formula; space group; theory; remark; E_form [eV atom⁻¹]
In4AlGaP2Bi4; C222; LAK; doubtful: it includes the strain energy of another functional's geometry; -0.1